First-principles data

According to r2SCAN, CuAlTeS (Cc) has a heat of formation of -0.65 eV atom⁻¹.
At the r2SCAN level, cubic barium fluoride shows a heat of formation of -4.18 eV atom⁻¹. Experiment gives it a formation enthalpy of -286.9 kcal/mol (single crystal, 298 K).
At the r2SCAN level, HfTaRe (Imma) shows a heat of formation of -0.40 eV atom⁻¹.
At the r²SCAN+rVV10 level, CaSb2F8 (C2/m) shows a heat of formation of -2.97 eV atom⁻¹.
At the r²SCAN+rVV10 level, Sc₄Bi₃Se (Cmmm, #65) shows a heat of formation of -1.07 eV atom⁻¹.
According to r2SCAN, V₂Si₂O₇ (P1̄, #2) has a heat of formation of -2.80 eV atom⁻¹.
At the r²SCANh level, Sr₂FeAlO₆ (P4/mmm, #123) shows a heat of formation of -2.57 eV atom⁻¹.
According to r2SCAN, paracostibite (cobalt antimony sulfide) has a heat of formation of -0.37 eV atom⁻¹.
At the r2SCAN level, Bi3Ir3O11 (Pn-3) shows a heat of formation of -1.10 eV atom⁻¹.
At the PBEsol level, Ga₂GeSe (I4̄2d, #122) shows a heat of formation of -0.27 eV atom⁻¹.
According to r2SCAN, ZnBe₃O₄ (I4̄2m, #121) has a heat of formation of -2.56 eV atom⁻¹.
At the r2SCAN level, ThFe₂Co₃ (Cmmm, #65) shows a heat of formation of -0.05 eV atom⁻¹.
According to r2SCAN, ThFeSi₃ (I4mm, #107) has a heat of formation of -0.52 eV atom⁻¹.
According to r²SCAN+rVV10, Ge4SiS6 (Cc) has a heat of formation of -0.30 eV atom⁻¹.
At the r²SCAN+U level, Ba2CoSi2O7 (C2/c) shows a heat of formation of -3.00 eV atom⁻¹.
At the r2SCAN level, Ti6O2N (P-31m) shows a heat of formation of -1.79 eV atom⁻¹.
According to r2SCAN, LaNiGe₃ (I4mm, #107) has a heat of formation of -0.64 eV atom⁻¹.
At the r2SCAN level, Sr2Cu3O5 (Cmmm) shows a heat of formation of -1.70 eV atom⁻¹.
According to r²SCAN+rVV10, anhydrous ammonia (NH₃) (P2₁3, #198) has a heat of formation of -0.36 eV atom⁻¹.
According to r2SCAN, Rb2Au5In3 (Ibam) has a heat of formation of -0.31 eV atom⁻¹.
At the r2SCAN level, ω-zirconium (P6/mmm, #191) (spin-restricted) shows a heat of formation of 0.00 eV atom⁻¹.
At the r2SCAN level, FeCo₈ (I4/mmm, #139) shows a heat of formation of -0.01 eV atom⁻¹.
According to r²SCAN+rVV10, ScSeS (Pnma, #62) has a heat of formation of -1.64 eV atom⁻¹.
According to r2SCAN, Sc5Te4 (I4/m) has a heat of formation of -1.15 eV atom⁻¹.
According to HSE06+D3, AgCuCdSiS₄ (Pc, #7) has a heat of formation of -0.60 eV atom⁻¹.
At the r²SCAN+rVV10 level, Ga₂AlAsSe₃ (Cm, #8) shows a heat of formation of -0.70 eV atom⁻¹.
At the r2SCAN level, SrMgF4 (Cmc21) shows a heat of formation of -4.02 eV atom⁻¹.
According to PBE0, Sr₂Ru₃O₈ (C2/m, #12) has a heat of formation of -1.74 eV atom⁻¹.
According to r2SCAN, K₂CdZnF₆ (P4/mmm, #123) has a heat of formation of -2.75 eV atom⁻¹.
According to r²SCAN+U, double perovskite LiLa₂MoO₆ has a heat of formation of -3.03 eV atom⁻¹.
At the r2SCAN level, Rb2VF6 (I4/mmm) shows a heat of formation of -3.24 eV atom⁻¹.
According to r2SCAN, NbRh (P4/mmm, #123) has a heat of formation of -0.45 eV atom⁻¹.